Computed values

Calculations on Nb$_4$Pd$_4$SiGe$_3$ (Pm) with PET-OMat-S (machine-learned potential) yield a formation energy of -0.56 eV per atom.
Calculations on LaRh$_4$In$_6$ (I$\bar{4}$2m) with HSE06 (remark: doubtful: it includes the strain energy of another functional's geometry) yield a formation energy of -0.61 eV per atom.
With PBEsol, we obtain for Pb4SSeTe2 (C2/m) a formation energy of -0.45 eV per atom.
Calculations on V$_3$WC$_4$ (Fmm2) with r2SCAN yield a formation energy of -0.19 eV per atom.